Computed values

| crystal | case | method | remark | result |
|---|---|---|---|---|
| HF + GeHF2(SiH3) → GeHF3 + SiH4 (in water) | undissociated molecules at 1 mol/L in pure water, no explicit solvent | ωB97M-V/SMD//B3LYP-D4 | checked against only a few measurements; the continuum hydrates HF too weakly | free energy of reaction ΔGr (T = 25 °C) -46.9 kJ/mol; Eel(products) − Eel(reactants) -39.6 kJ/mol |
| SiHF2(GeH3) + H2O2 → SiHF2(OGeH3) + H2O (in water) | undissociated molecules at 1 mol/L in pure water, no explicit solvent | ωB97M-V/SMD//B3LYP-D4 | checked against only a few measurements | free energy of reaction ΔGr (T = 25 °C) -479.9 kJ/mol; Eel(products) − Eel(reactants) -496.6 kJ/mol |
| CH3C(O)OOH + Si(OH)3(SnH3) → CH3COOH + Si(OH)3(OSnH3) (in water) | undissociated molecules at 1 mol/L in pure water, no explicit solvent | ωB97M-V/SMD//B3LYP-D4 | checked against only a few measurements | free energy of reaction ΔGr (T = 25 °C) -472.6 kJ/mol; Eel(products) − Eel(reactants) -480.1 kJ/mol |
| H2O2 + SiH(SiH3)(OSiH3)2 → H2O + Si(OH)(SiH3)(OSiH3)2 (in water) | undissociated molecules at 1 mol/L in pure water, no explicit solvent | PBE0-D3(BJ)/SMD//B3LYP-D4 | checked against only a few measurements | free energy of reaction ΔGr (T = 25 °C) -441.9 kJ/mol |
| SiF3(OSiH3) + H2O → SiH3(OH) + SiF3(OH) (in water) | undissociated molecules at 1 mol/L in pure water, no explicit solvent | PBE0-D3(BJ)/SMD//B3LYP-D4 | checked against only a few measurements | free energy of reaction ΔGr (T = 25 °C) 1.7 kJ/mol |
| H2O2 + SiH(OH)2(GeH3) → H2O + Si(OH)3(GeH3) (in water) | undissociated molecules at 1 mol/L in pure water, no explicit solvent | LC-ωPBE-D3(BJ)/SMD//B3LYP-D4 | checked against only a few measurements | free energy of reaction ΔGr (T = 25 °C) -447.9 kJ/mol |
| the aqueous reaction H3PO4 + Ga(OH)2(OGaF(OH)(H2O))(H2O) → P(O)(OH)2(OGaF(OH)(H2O)) + Ga(OH)3(H2O) | undissociated molecules at 1 mol/L in pure water, no explicit solvent | ωB97M-V/C-PCM//B3LYP-D4 | checked against only a few measurements | free energy of reaction ΔGr (T = 25 °C) 5.3 kJ/mol |
| aqueous-phase reaction of H3PO4 with Ge(OH)3(SGeH3) to form P(O)(OH)2(OGe(OH)3) and SH(GeH3) | undissociated molecules at 1 mol/L in pure water, no explicit solvent | ωB97M-V/SMD//B3LYP-D4 | checked against only a few measurements | free energy of reaction ΔGr (T = 25 °C) 8.1 kJ/mol; Eel(products) − Eel(reactants) 11.7 kJ/mol |
| the aqueous reaction CH3C(O)OOH + SiH(OH)3 → CH3COOH + Si(OH)4 | undissociated molecules at 1 mol/L in pure water, no explicit solvent | ωB97M-V/SMD//B3LYP-D4 | checked against only a few measurements | free energy of reaction ΔGr (T = 25 °C) -449.2 kJ/mol; Eel(products) − Eel(reactants) -458.7 kJ/mol |
| aqueous reaction SiF3(N(SiH3)2) + H2SO4 → SiF3(OS(O)2(OH)) + SiH3(NHSiH3) | undissociated molecules at 1 mol/L in pure water, no explicit solvent | PBE0-D3(BJ)/SMD//B3LYP-D4 | checked against only a few measurements | free energy of reaction ΔGr (T = 25 °C) 13.3 kJ/mol |
| NH2OH + Hf(OH)3(OHf(OH)3) → Hf(OH)3(ONH2) + Hf(OH)4 (in water) | undissociated molecules at 1 mol/L in pure water, no explicit solvent | ωB97M-V/C-PCM//B3LYP-D4 | checked against only a few measurements | free energy of reaction ΔGr (T = 25 °C) -18.2 kJ/mol |
| conversion of [BF3(OH)]⁻ and H2O to [BF2(OH)2]⁻ and HF in water | undissociated molecules at 1 mol/L in pure water, no explicit solvent | ωB97M-V/C-PCM//B3LYP-D4 | ωB97M-V favors borates' fluorination far too much, to judge by measurements | free energy of reaction ΔGr (T = 25 °C) 53.0 kJ/mol |